## Ta14S29 (space group P1)
r2SCAN+rVV10 results
remark: the magnetic order is undecided
largest atomic moment: 0.16 μB
magnetisation: 0.02 T
size of the spin polarisation at Fermi level: 3 %
lead of parallel spins over the best other order: 3 meV per magnetic atom